{"formula": "gas-phase electron–WClBr2 collision process yielding the WClBr⁺ fragment ion, a neutral Br atom and 2 free electrons", "xc": "ωB97M-V//ωB97X-D3(BJ)", "remark": "not checked against measurements", "E_th (thermochemical, 0 K) [eV]": 11.72}